Simulation summary

compound  symmetry  case  method  remark  result
gas-phase reaction SiMe4 + H2O → SiMe3(OH) + CH4  -  -  transition-state theory on ωB97M(2)//PBE0-D3(BJ)  not checked against measurements; the barrier from the reactants' complex may be much higher  log10 of the pseudo-first-order rate constant in s⁻¹ at 100 Pa of co-reactant and 200 °C -19.8; log10 of the pseudo-first-order rate constant in s⁻¹ at 100 Pa of co-reactant and 300 °C -15.8; log10 of the pseudo-first-order rate constant in s⁻¹ at 100 Pa of co-reactant and 400 °C -13.0
(0001) LaF3 surface  -  reaction La(CH3)2* + F* → La vacancy + LaF(CH3)2(g) at a top La atom (originally bonded to 9 F), 1.33 nm² surface cell  r2SCAN+rVV10  not checked against measurements  energy to desorb the etch product 5.94 eV
uncovered TiN(100) vs. amorphous Si3N4 functionalized with NH2 at 4.3/nm² and NH at 4.3/nm²  -  initial uptake of SiH2I2 after the inhibitor aniline (100 Pa; a full layer wherever it stays), precursor pressure at the surface 10 Pa  transition-state theory on optB88-vdW//r2SCAN+rVV10 (no better than guessing on published processes)  r2SCAN+rVV10 missed its lab check on sticking probabilities; first steps on ideal surfaces, not a film's selectivity; one patch of a glass that a learned potential made; the limits are for a further step that takes 1 s or no time; the slab has a lower form; this approach missed its lab check on selectivity; uptake on TiN(100) is rough  lower bound on log10 of the TiN(100):Si3N4 uptake-rate ratio at 250 °C -20.0; lower bound on log10 of the TiN(100):Si3N4 uptake-rate ratio at 400 °C -18.0; lower bound on log10 of the TiN(100):Si3N4 uptake-rate ratio at 550 °C -16.7; upper estimate of the log10 relative uptake rate, TiN (100) versus Si3N4, at 250 °C -10.8; upper estimate of the log10 relative uptake rate, TiN (100) versus Si3N4, at 400 °C -7.9; upper estimate of the log10 relative uptake rate, TiN (100) versus Si3N4, at 550 °C -6.1
Ga2Se3 analogue of monolayer α-In2Se3  -  in a form that is polar, but stacked as AbBaC, on the polar form's lattice  DFT-r2SCAN  not checked against measurements  total energy minus that of the polar structure 7.55 meV per 5-atom cell
reaction Ru(PhEt)(chd)* → Ru(cyclo[CH2CHCHCHCHCH])(PhEt)* + H* on Ru(0001)  -  PhEt: ethylbenzene, chd: 1,3-cyclohexadiene  r2SCAN+rVV10//rev-vdW-DF2  this method puts whole depositions too far uphill  reaction energy at infinite separation of the adsorbed species -2.50 eV
W-substituted Hf0.5Zr0.5O2 in the antipolar orthorhombic Pbca structure with 12.5% dopant and 6.25% compensating vacancies, both on the cation sublattice  -  zero pressure, one Zr14Hf12W4O64 SQS  DFT-PBEsol  not checked against measurements  computed Eg (counting any defect levels) 2.33 eV
CaSi2  R-3m, no. 166  randomly distributed Si vacancies, 6.1 defects per 100 lattice sites, i.e. 9% of the Si sublattice  DFT-PBEsol  -  g(EF), electronic density of states per atom at the Fermi level 0.33 states/(eV atom)
gas-phase electron-impact dissociative ionization COBr + e⁻ → Br⁺ + CO + 2e⁻  -  -  r2SCAN-D4//ωB97X-D3(BJ)  not checked against measurements  0 K thermochemical threshold energy 12.15 eV
H-terminated Si(110) (one H per surface Si atom)  -  etch step (*Si)(*SiH)2SiH + NH3(g) → (*Si)(*SiH)SiH(NH2) + *SiH2 (NH3 breaking the Si-Si chain bond), 1.25 nm² surface cell  RPBE//r2SCAN+rVV10  not checked against measurements  reactant adsorption energy (negative if bound) 0.06 eV; reaction energy ΔEr (product relative to isolated reactants) 1.22 eV
hydroxylated α-Al2O3(0001), with 15.3 bridging OH per nm², after adsorbing 1.5 HF per nm²  -  1.37 nm² cell  rev-vdW-DF2//r2SCAN+rVV10  a rebuilt layer, which a real surface needn't reach  ΔE_vac vs. the unmodified surface (referenced to the potential deep in the slab) 0.32 eV
Mo(CO)6 adsorbed on Mo(110) precovered with 9.1 O per nm²  -  1.75 nm² cell  rev-vdW-DF2  this method missed its lab check on clean surfaces  ΔE_ads (negative for stable adsorption) -3.37 eV; weakening of adsorption relative to the clean surface (positive if weaker) 1.32 eV
wurtzite AlN  P63mc  Li on Al's site, charge -2, no free-carrier scattering, 1e20 defects/cm³  r2SCAN + T-matrix and Boltzmann transport  this method missed its lab check on dopants that give free carriers; the defect's scattering is probably a little low  phonon thermal conductivity normal to the c-axis at 300 K 231 W/mK; κL ∥ c at 300 K 208 W/mK
In (single atom) / free-standing pristine 1L 1H-TaS2  -  -  RPBE on rev-vdW-DF2 geometries  the same calculation in r2SCAN+rVV10 missed its lab check  binding energy at the most stable site, relative to the free atom (positive = bound) 2.58 eV; energy at the top of the pass-through barrier, relative to the atom far from the sheet 2.97 eV
electron-impact ion-pair formation from gas-phase CrOBr2 giving CrOBr⁺ and Br⁻  -  -  ωB97M-V//ωB97X-D3(BJ)  not checked against measurements; a ground state's spin is unsure  0 K thermochemical threshold energy 8.80 eV
reaction Hf(N(CH3)2)(Cp)* → Hf(Cp)* + N(CH3)2* on Si-terminated HfSi(210) (axes b < c < a)  -  -  RPBE//rev-vdW-DF2  this method puts whole depositions too far uphill  reaction energy at infinite separation of the adsorbed species 0.74 eV
gas-phase reaction PH2(NCO) → PH2 + NCO  -  -  ωB97M-V//PBE0-D3(BJ)  not checked against measurements  enthalpy of bond dissociation at 298 K 352.1 kJ mol⁻¹; ΔGr at 298 K and 1 bar 308 kJ mol⁻¹; ΔGr at 500 K and 1 bar 276 kJ mol⁻¹; ΔGr at 700 K and 1 bar 245 kJ mol⁻¹
[Au(C3H4N2)(OH)] in aqueous solution  -  linear, singlet, ligand bound by 1 ring N, protonated at ring N; ligand, in any protonation state: imidazole  ωB97M-V/SMD//B3LYP-D4 with 12 explicit outer waters  -  total intrinsic atomic orbital (IAO) charge on the outer waters -0.13 e
regular silicon-oxygen bond near the interface of amorphous SiO2 on amorphous InGaZnO4  -  0.4 Å into the amorphous InGaZnO4 from interface 1, total charge 0, reaction: Si-O + H2 → Si-H + H-O  HISS + transition-state theory with a kT/h prefactor  one path at one site in one model; not checked against measurements  common logarithm of the forward rate coefficient in s⁻¹, with zero-point correction, at 125 °C -10.8; common logarithm of the forward rate coefficient in s⁻¹, with zero-point correction, at 400 °C -0.9; log10 kr (s⁻¹, ZPE-corrected, T = 125 °C) -10.0; log10 kr (s⁻¹, ZPE-corrected, T = 400 °C) -0.4
the reaction Ta(CH3)3* → Ta(CH3)2* + CH3* on N-terminated ε-TaN(10-11)  -  -  harmonic transition-state theory on optB88-vdW//rev-vdW-DF2  the same calculation in rev-vdW-DF2 missed its lab check on barriers  base-10 logarithm of the forward reaction rate constant in s⁻¹ at 200 °C 10.0; base-10 logarithm of the forward reaction rate constant in s⁻¹ at 300 °C 10.5; base-10 logarithm of the forward reaction rate constant in s⁻¹ at 400 °C 10.8; base-10 logarithm of the per-site reverse rate constant in s⁻¹ at 300 °C and unit coverages 6.3
Fe2P-type Pd2Si  -  r2SCAN-optimized geometry  PBEsol + Boltzmann transport with a constant mean free path  not checked against measurements  orbital magnetoresistance with the field perpendicular to the current (three-axis average, field × mean free path = 100 T nm) 1.8 %; orbital magnetoresistance with the field perpendicular to the current (three-axis average, field × mean free path = 1000 T nm) 50 %; longitudinal orbital MR (three-axis average, field × mean free path = 100 T nm) 0.55 %; longitudinal orbital MR (three-axis average, field × mean free path = 1000 T nm) 11 %
Li atom adsorbed on the surface of a freestanding 1T-PtSe2 monolayer  -  -  dielectric-dependent range-separated hybrid r2SCAN  -  q at EF = E_VBM + Eg/2 1 e; maximum stable defect charge q_max 1 e; lower limit of the stable charge-state range -1 e
isolated system of one neutral rhodium atom and one neutral tantalum atom  -  in the lowest electronic state located  scalar-relativistic r2SCAN  -  highest occupied molecular orbital energy at a separation of 1.4 Å -3.65 eV; highest occupied molecular orbital energy at a separation of 1.5 Å -3.67 eV; highest occupied molecular orbital energy at a separation of 1.6 Å -3.68 eV; highest occupied molecular orbital energy at a separation of 1.8 Å -3.74 eV; highest occupied molecular orbital energy at a separation of 2 Å -3.79 eV
low-density amorphous InGaZnO4 (4.75 g/cm³)  -  O atom (bonded to 1 In and 2 Zn at 1.87 to 2.05 Å), melt-quench model no. 3, without defects  HSE06 on r2SCAN geometries  such values missed their lab check; a learned potential made the glass  ¹⁷O quadrupole coupling C_Q (eQV_zz/h) 5.33 MHz
F_O in a-Ga2O3  -  site: O, original bonds: O–Ga 1.81 Å, O–Ga 1.89 Å, O–Ga 1.90 Å  DFT-r2SCAN  a learned potential made the glass; not checked against measurements; one site in one model  energy of reaction of ½F2 with the oxygen vacancy of charge 0 to give a filled site of charge +1 (Fermi level at the bottom of the conduction band, negative if energetically favourable) -3.67 eV; energy of reaction of ½F2 with the oxygen vacancy of charge +2 to give a filled site of charge +1 (Fermi level at the bottom of the conduction band, negative if energetically favourable) -6.17 eV